Compound, Space group, System, Functional, Remark, Width-normalised Sharvin conductance GSh/W [G₀/nm], Conductance per unit cross-section in the ballistic limit [×10¹⁵ S/m²], Bulk-normalized ballistic conductance per area, (σ/τ)/(σ/τ)_bulk at equal constant τ
tetragonal Si1 Ta2, #140, "free-standing (100) nanofilm (thickness 0.72 nm), conduction along [010] at 300 K, 7 layers of atoms, each face ending in silicon", PBEsol + non-self-consistent spin-orbit coupling on rescaled r²SCAN geometries, not checked against measurements, 3.60, 0.390, 1.51, 1.38